DFT results

According to r2SCAN meta-GGA, chalcopyrite magnesium germanium arsenide has a shear modulus of 29 GPa and a Young's modulus of 76 GPa. At the r2SCAN meta-GGA level, Ba2ZrO3 (Immm, no. 71) shows a shear modulus of 44 GPa and a Young's modulus of 113 GPa. At the r2SCAN meta-GGA level, Ti4CN3 (Pm-3m, no. 221) shows a shear modulus of 211 GPa and a Young's modulus of 509 GPa. According to r2SCAN+U, lithium manganate(V) (P-43m, no. 215) has a shear modulus of 39 GPa and a Young's modulus of 99 GPa. According to r2SCAN meta-GGA, V2P (Pnnm) (no spin) has a shear modulus of 120 GPa and a Young's modulus of 303 GPa. At the r2SCAN meta-GGA level, lithium metasilicate (C2/m, no. 12) shows a shear modulus of 118 GPa and a Young's modulus of 280 GPa. At the r2SCAN meta-GGA level, ZrNbMoN2 (P4/nmm, no. 129) shows a shear modulus of 158 GPa and a Young's modulus of 399 GPa. At the r2SCAN+rVV10 level, copper pyrophosphate (C2/c, no. 15) shows a shear modulus of 40 GPa and a Young's modulus of 102 GPa. At the r2SCAN+rVV10 level, chalcopyrite cadmium tin arsenide (I-42d, no. 122) shows a shear modulus of 25 GPa and a Young's modulus of 66 GPa. In experiments on it, the Young's modulus is 75 GPa. According to r2SCAN meta-GGA, MoMn5C2 (Cmmm, no. 65) has a shear modulus of 91 GPa and a Young's modulus of 225 GPa. According to r2SCAN+U, Cs2NiFeO4 (R-3, no. 148) has a shear modulus of 26 GPa and a Young's modulus of 69 GPa. At the r2SCAN meta-GGA level, Ta21Os8C18 (P-1) (no spin) shows a shear modulus of 132 GPa and a Young's modulus of 351 GPa.